DFT results

ordered LuSi2Ta0.5Nb0.5O8 [P-4m2, No. 115], neutral vacancy on the O sublattice (site 2 of 4), 24-atom cell, from the pure elements
functional: SevenNet-0 (machine-learned potential)
defect formation enthalpy ΔHf: 5.32 eV

AlIn2As3 [I-4m2, No. 119], neutral vacancy on the In sublattice, 30-atom cell, from the pure elements
functional: DFT (r2SCAN)
defect formation enthalpy ΔHf: 4.04 eV

GeSiN2O [Cm, No. 8], neutral Si on the Ge site, 30-atom cell, from the pure elements
functional: DFT (PBE)
remark: doubtful: it includes the strain energy of another functional's geometry
defect formation enthalpy ΔHf: -2.83 eV

ordered Hf0.75Zr0.25NbN2 [P-6m2, No. 187], neutral Zr on the Hf site, 32-atom cell, from the pure elements
functional: DFT (r2SCAN)
defect formation enthalpy ΔHf: -0.11 eV